First-principles data

When ordered Sc-for-Ru substitution (1 per 16 Ru sites) in Ru in No. 194 (neutral Ru15Sc cell of symmetry P-6m2) is calculated with r²SCAN (remark: good to about 1 Å³), the misfit volume per Sc solute atom with respect to the pure host is 4.9 Å³.